Simulation summary

With DFT (PBEsol), we obtain for a sheet of InGaS2 an average nearest-neighbor distance of 2.380 angstrom, an out-of-plane distance between the outermost atoms of 4.957 angstrom, a lattice parameter a of 3.691 angstrom, a unit-cell parameter b of 6.422 angstrom, an average distance between In and its 4 nearest neighbours of 2.539 angstrom and an average distance between Ga and its 4 nearest neighbours of 2.413 angstrom.

Calculations on a neutral Al-on-Ga antisite (AlGa) in rhombohedral AlGaAsSb (R3m) (28-atom supercell, referenced to the pure elements) with LAK (remark: doubtful: it includes the strain energy of another functional's geometry) yield a defect formation energy of -0.13 eV.